Calculated properties

Q: What does DFT (r2SCAN) give for a (101) thin film of MgZr<sub>2</sub>Au<sub>3</sub> (thickness ≈ 12 Å, indexed as {301} in the underlying tetragonal cell)?
A: The DOS within ~0.2 eV of E<sub>F</sub> is 0.785 states/eV per atom.

Task: estimate the DFT (PBEsol) result for Co<sub>8</sub>Pt (I4/mmm, no. 139).
Answer: enthalpy of formation 0.00 eV per atom

Q: What does DFT (PBEsol) give for Ag2HgSiS3Te (Cm)?
A: The polycrystalline shear modulus in the Voigt-Reuss-Hill approximation is 16.15 GPa, the VRH Young's modulus is 43.56 GPa, the polycrystalline Poisson's ratio ν (Hill average) is 0.348, the aggregate compressional wave velocity V<sub>P</sub> is 3.426 km/s and the transverse sound velocity v<sub>t</sub> of the polycrystalline aggregate is 1.653 km/s.

Q: What does hybrid DFT (HSE06) give for neutral interstitial P (P<sub>i</sub>) in RbVP<sub>2</sub>S<sub>7</sub> (C2, no. 5) (33-atom simulation cell)?
A: The maximum displacement of a host atom from its unrelaxed position is 1.240 Å.

Task: estimate the AK13 result for a neutral Se-on-Te antisite in Sn2Se3Te (Pm) (24-atom cell).
Answer: calculated largest energy gap near the Fermi level 0.836 eV and calculated occupied-unoccupied gap 0.836 eV

Task: estimate the hybrid DFT (HSE06) result for Ca-site Mg (Mg<sub>Ca</sub>) (13-fold site) in Ca<sub>4</sub>In<sub>2</sub>O (I4<sub>1</sub>/amd, no. 141) (substitution level 1/16).
Answer: DOS within ~0.4 eV of E<sub>F</sub> 0.224 states/eV per atom

Q: What does r²SCAN+SOC give for PdW<sub>15</sub> (Cmmm, no. 65) (pair arrangement: intermediate) (remark: doubtful: it includes the strain energy of another functional's geometry)?
A: The pair interaction energy (negative = attractive) is -0.046 eV.

Q: What does DFT-LDA give for a (11-20) slab of ordered LaCuGe<sub>0.5</sub>Sn<sub>0.5</sub> (P-6m2, no. 187) (thickness t = 4.4 Å) (remark: doubtful: it includes the strain energy of another functional's geometry)?
A: The surface energy γ is 1.23 J/m².

Q: What does MACE-MPA-0 (machine-learned potential) give for SnPtO<sub>4</sub> (Cmmm, no. 65)?
A: The V/N is 12.0 Å³ per atom.

Q: What does DFT (r2SCAN) give for ordered Sn<sub>0.6</sub>Ge<sub>0.4</sub> (Imma, no. 74)?
A: The DOS within ~0.4 eV of E<sub>F</sub> is 0.102 states/eV per atom, the polycrystalline shear modulus in the Voigt-Reuss-Hill approximation is 30.02 GPa, the VRH Young's modulus is 75.16 GPa, the polycrystalline Poisson's ratio ν (Hill average) is 0.252, the empirically predicted hardness H<sub>V</sub> is 4.532 GPa and the aggregate compressional wave velocity V<sub>P</sub> is 4.049 km/s.

Task: estimate the PET-OMat-S+D3(BJ) (machine-learned potential) result for Rh substituting for Ca in Ca2SnO4 (Pbam) (1 in 8).
Answer: substitutional energy 7.66 eV

Q: What does hybrid DFT (HSE06) give for a (100) slab of Nb<sub>4</sub>CrN<sub>5</sub> (I4/m, no. 87) (thickness t = 3.4 Å) (remark: doubtful: it includes the strain energy of another functional's geometry)?
A: The surface energy γ is 1.35 J/m².

Task: estimate the r²SCAN+rVV10 result for FeNiB (Pmma).
Answer: DOS within ~0.4 eV of E<sub>F</sub> 0.633 states/eV per atom, electron spin polarization in an energy window around E<sub>F</sub> -59.19 % and largest atomic spin magnetic moment 2.683 μB

Task: estimate the hybrid DFT (HSE06) result for Ni substituting for Si in SrMg2Ir4Si4 (I-42m) (1 in 12).
Answer: DOS within ~0.4 eV of E<sub>F</sub> 0.304 states/eV per atom

Q: What does DFT (r2SCAN) give for a neutral Ag-site vacancy (V<sub>Ag</sub>) in NbAu<sub>4</sub>Ag (P4/mmm, no. 123) (24-site supercell, all Δμ = 0 relative to the elemental phases)?
A: The formation energy E<sub>f</sub> is 0.71 eV.

Task: estimate the DFT (PBEsol) result for a neutral Se-on-Te antisite defect (Se<sub>Te</sub>) in ordered KLiSe<sub>0.5</sub>Te<sub>0.5</sub> (P4mm, no. 99) (48-atom simulation cell).
Answer: calculated largest energy gap near the Fermi level 2.362 eV and calculated occupied-unoccupied gap 2.362 eV

Q: What does hybrid DFT (HSE06) give for the (101) surface of La5In3 (I4/mcm) (5.5 Å film)?
A: The calculated E<sub>g</sub> is 0.00 eV.

Task: estimate the hybrid DFT (HSE06) result for substitutional Br on the Se site (Br_{Se}) (site 2 of 2) in Pb3SSeTe (P3m1) (1 in every 6 substituted).
Answer: calculated largest energy gap near the Fermi level 0.926 eV and calculated occupied-unoccupied gap 0.000 eV

Task: estimate the DFT (r2SCAN) result for S substituting for Te in SrPdTe (P63/mmc) (1 in 18).
Answer: length of lattice vector a 4.630 Å, c lattice constant 8.505 Å, mean dopant–neighbour distance over the 3 closest atoms 2.479 Å and change in cell volume per atom -1.010 %

Task: estimate the DFT (r2SCAN) result for a neutral Mg-site vacancy (V<sub>Mg</sub>) in Mg<sub>2</sub>GeSi<sub>2</sub>O<sub>8</sub> (C2/m, no. 12) (26-atom simulation cell) (remark: doubtful).
Answer: calculated largest energy gap near the Fermi level 2.641 eV

Task: estimate the hybrid DFT (HSE06) result for a (11-20) slab of Al<sub>2</sub>C (P-3m1, no. 164) (thickness t = 7.7 Å).
Answer: work function Φ 4.69 eV

Q: What does BEEF-vdW give for a (11-20) slab of CaIrGaAl (R3m, no. 160) (thickness t = 4.3 Å) (remark: doubtful: it includes the strain energy of another functional's geometry)?
A: The surface energy γ is 1.08 J/m².

Q: What does DFT (r2SCAN) give for a neutral Te-site vacancy (V<sub>Te</sub>) (site 8 of 10) in Nb<sub>3</sub>Te<sub>5</sub> (P1, no. 1) (32-atom cell, Te-rich growth conditions)?
A: The formation energy E<sub>f</sub> is 3.60 eV.

Q: What does vdW-DF2 give for Ti<sub>3</sub>Co<sub>2</sub>Ni (C2/c, no. 15) (remark: doubtful: it includes the strain energy of another functional's geometry)?
A: The enthalpy of formation is -0.38 eV per atom.

Q: What does hybrid DFT (HSE06) give for a (101) slab of scheelite-type ZrGeO<sub>4</sub> (thickness t = 4.4 Å)?
A: The surface energy γ is 1.06 J/m².

Q: What does DFT (r2SCAN) give for a sheet of SnPS3 (R-3) (2 layers)?
A: The electron affinity χ is 4.08 eV.

Task: estimate the HSE06+D3 result for S substituting for Cl (2-fold site) in ICl (Cm) (1 in 16).
Answer: length of lattice vector a 9.056 Å, unit cell dimension b 7.583 Å, c lattice constant 6.192 Å, mean dopant–neighbour distance over the 2 closest atoms 2.470 Å and change in cell volume per atom 1.117 %

Task: estimate the r²SCAN+D3(BJ) result for ordered Mg<sub>0.4</sub>Cd<sub>0.4</sub>Zn<sub>0.2</sub>Te (I-4m2, no. 119).
Answer: enthalpy of formation -0.72 eV per atom

Task: estimate the r²SCAN+D4 result for the (10-11) surface of Sr4In2Ga (R-3m) (4.8 Å film).
Answer: calculated E<sub>g</sub> 0.00 eV

Task: estimate the DFT (r2SCAN) result for substitutional P on the S site (P_{S}) (next to 3 Hf) in HfTaS2Se2 (P3m1) (1 in every 8 substituted) (remark: doubtful: it includes the strain energy of another functional's geometry).
Answer: substitutional energy 2.34 eV

Task: estimate the HSE12+SOC result for a (10-10) slab of Ba<sub>2</sub>MgF<sub>6</sub> (P-3m1, no. 164) (thickness t = 9.9 Å).
Answer: electron affinity χ 0.47 eV

Task: estimate the DFT-LDA result for Ca2CdAg (P4/mmm) (remark: doubtful: it includes the strain energy of another functional's geometry).
Answer: excess enthalpy over a mechanical mixture of Pm-3m CaAg and Pm-3m CaCd 19.13 meV/atom